First-principles data

ordered Hf$_{0.2}$Ti$_{0.8}$N (space group No. 71), (001)-oriented surface, 15.1 Å thick film; r2SCAN+rVV10; electron work function: 3.0 eV
ordered Sn$_{0.25}$Si$_{0.75}$ (space group No. 156), (11-20)-oriented surface, H-terminated 8.0 Å slab; DFT (PBE); computed direct band gap: 1.943 eV
In1 O3 Sc1 (space group No. 12); DFT (PBE); atomic volume: 13 Å³ per atom
Mg2 N5 P3 Si4 Zn2 (space group No. 1); DFT (PBE); directionally averaged hole effective mass (harmonic mean): 1.871 m₀; ΔE$_{mix}$ vs. P21 MgZnSi$_{2}$N$_{4}$ and P21 MgZnSi$_{2}$P$_{4}$: 87.98 meV per atom
O2 Si1, (110)-oriented film, t ≈ 12 Å, outermost O atoms replaced with Se; DFT-LDA; mean nearest-neighbour (NN) spacing: 1.646 Å; thickness t measured between outermost atomic centres: 12.89 Å; nearest-neighbour separation between a substitutional atom and the host film: 2.069 Å
Al1 N3 Sc1 Y1 (space group No. 10); DFT (PBEsol); bulk modulus K: 203 GPa
As1 I3 (space group No. 148); DFT-LDA; conduction-band effective mass: 0.43 m₀
Ag1 Al1 Li2 (space group No. 216), (110)-oriented surface, 4.4 Å thick film; PBE+D4; electron work function: 3.3 eV
2H-SiC, $\mathrm{V_{C}}^{0}$ defect, supercell of 36 atoms, under silicon-rich conditions; DFT (PBEsol) (remark: doubtful: it includes the strain energy of another functional's geometry); formation enthalpy: 4.1 eV
Be1 Ca1 Ge2 Zn1 (space group No. 129); PET-MAD-S 1.6 (machine-learned potential); elastic stiffness constant C$_{44}$: 42.91 GPa
Al6 N8 Sn1 Zn1 (space group No. 6), $\mathrm{V_{N}}^{0}$ defect (site 3 of 6), 32 atoms per supercell; DFT (PBE); mean radial shift ⟨Δr⟩ of the defect's first neighbours (negative if inward): -0.020 Å; largest displacement of a host atom: 0.327 Å
ordered Hf$_{0.5}$Zr$_{0.5}$SiO$_{4}$ (space group No. 119), $\mathrm{Al_{Si}}$ defect (site 2 of 2), substituted fraction x = 1/6; DFT (PBE) (remark: doubtful: the moment doesn't fit the electron count, so bands are partly filled on this k-mesh); cell spin magnetic moment: 0.517 Bohr magnetons; maximum atom-resolved spin moment: 0.056 Bohr magnetons
Ba4Mg2In2SiGe3 (space group Fmm2); r2SCAN meta-GGA; atomic volume: 31 Å³ per atom
Ga1 Te1 (space group No. 160), two-dimensional crystal, layer count 1; DFT-LDA; electron affinity χ: 4.2 eV
ordered Al$_{0.25}$In$_{0.75}$N (space group No. 156); PBE+D3(BJ) (remark: doubtful: the cell and its end members may not have kept one structure); ΔE$_{mix}$ vs. P63mc AlN and P63mc InN: 103.0 meV per atom
Mg4CdS5 (space group I-4m2); r2SCAN+rVV10; computed direct band gap: 3.248 eV
ordered MoS$_{0.75}$Se$_{1.25}$ (space group No. 156), $\mathrm{As_{S}}$ defect (site 3 of 3), substituted fraction x = 1/9; DFT-LDA (remark: doubtful: it includes the strain energy of another functional's geometry); energy of substitution: 1.8 eV
Bi1 Ge2 Sb3 Se6 Te2 (space group No. 8); optB88-vdW (remark: doubtful: it includes the strain energy of another functional's geometry); ΔE$_{mix}$ vs. Cm Ge$_{2}$BiSb$_{3}$Te$_{8}$ and Cm Ge$_{2}$BiSb$_{3}$Se$_{8}$: -0.432 meV per atom
TiTaCN (space group R3m); DFT (PBEsol); DOS within ~0.2 eV of E$_{F}$: 0.323 states/eV per atom; average band velocity magnitude at E$_{F}$: 6.926 10⁵ m/s
CdSeO4 (space group Cmcm); MACE-MPA-0 (machine-learned potential); ΔE$_{f}$: -1.0 eV/atom [measured: CdSeO4 (phase not stated): formation enthalpy = -633 kJ/mol, or -1.093 eV/atom (single crystal, 298 K)]
As4 Si3 (space group No. 215), $\mathrm{V_{Si}}^{0}$ defect, supercell of 28 atoms, under silicon-rich conditions; DFT (PBE) (remark: doubtful: it includes the strain energy of another functional's geometry); formation enthalpy: 0.6 eV
fluorite-type SrCl$_{2}$ (space group No. 225), $\mathrm{Lu_{Sr}}$ defect, substituted fraction x = 1/16; DFT (PBEsol) (remark: doubtful: the moment doesn't fit the electron count, so bands are partly filled on this k-mesh); cell spin magnetic moment: 0.752 Bohr magnetons; maximum atom-resolved spin moment: 0.288 Bohr magnetons
Pb2SeTe (space group R-3m), (11-20) surface, 4.5 Å film; HSEsol; electron affinity χ: 3.4 eV
L21 LuAu$_{2}$In, $\mathrm{Sc_{Lu}}$ defect, 12.5% Sc doping; DFT (PBE); DOS within ~0.4 eV of E$_{F}$: 0.377 states/eV per atom